Computed values

Q: What does HSE06 give for the Mo 3d5/2 core level of tetragonal molybdenum monoboride?
A: The Fermi-referenced EB is 227.23 eV.

Q: What does r2SCAN give for the O 1s core level of Sr4Nb3VO12 (No. 229) (reference: IrO2, in space group 136)?
A: The Fermi-referenced EB is 530.72 eV, the core-level shift is 0.72 eV, the initial-state contribution to the core-level shift is 0.07 eV and the final-state contribution to the core-level shift is 0.65 eV.

Q: What does r2SCAN give for the Ru 3d core level of tetragonal monostrontium ruthenate (No. 140) (reference: ruthenium, in space group 194)?
A: The Fermi-referenced EB is 281.01 eV, the core-level shift is 1.01 eV, the initial-state contribution to the core-level shift is 1.40 eV and the final-state contribution to the core-level shift is -0.39 eV.

Task: estimate the HSE06 result for the Rh 3d5/2 core level of ThRhAl (No. 189).
Answer: Fermi-referenced EB 305.31 eV

Q: What does r2SCAN give for the Co 2p core level of CoIn3 (No. 136) (reference: CoTe2, in space group 164)?
A: The Fermi-referenced EB is 777.93 eV, the core-level shift is -0.13 eV, the initial-state contribution to the core-level shift is 0.02 eV and the final-state contribution to the core-level shift is -0.15 eV.

Task: estimate the r2SCAN result for the Pd 3d core level of Ni3PdSi4 (No. 11) (reference: palladium, in space group 225).
Answer: Fermi-referenced EB 337.81 eV, core-level shift 2.73 eV, initial-state contribution to the core-level shift 2.01 eV and final-state contribution to the core-level shift 0.72 eV

Task: estimate the r2SCAN result for the Y 3d core level of AlB2-type yttrium diboride (No. 191) (reference: yttrium, in space group 194).
Answer: Fermi-referenced EB 154.44 eV, core-level shift -1.36 eV, initial-state contribution to the core-level shift -1.86 eV and final-state contribution to the core-level shift 0.49 eV

Task: estimate the r2SCAN result for the C 1s core level of Zr2Nb2C3 (No. 12) (reference: graphite, in space group 194).
Answer: Fermi-referenced EB 282.18 eV, core-level shift -2.22 eV, initial-state contribution to the core-level shift -0.96 eV and final-state contribution to the core-level shift -1.26 eV

Task: estimate the r2SCAN result for the Y 3d core level of Y11Al2Ge8 (No. 139) (reference: yttrium, in space group 194).
Answer: Fermi-referenced EB 156.03 eV, core-level shift 0.23 eV, initial-state contribution to the core-level shift 0.02 eV and final-state contribution to the core-level shift 0.21 eV

Q: What does HSE06 give for the W 4f7/2 core level of WAl5 (No. 182)?
A: The Fermi-referenced EB is 30.65 eV.

Q: What does HSE06 give for the Ba 3d5/2 core level of BaAlGeF (No. 129)?
A: The Fermi-referenced EB is 776.11 eV.

Q: What does r2SCAN give for the V 2p core level of vanadium(IV) oxide(M2) (No. 12) (reference: vanadium, in space group 229)?
A: The Fermi-referenced EB is 513.07 eV, the core-level shift is 0.97 eV, the initial-state contribution to the core-level shift is 1.78 eV and the final-state contribution to the core-level shift is -0.82 eV.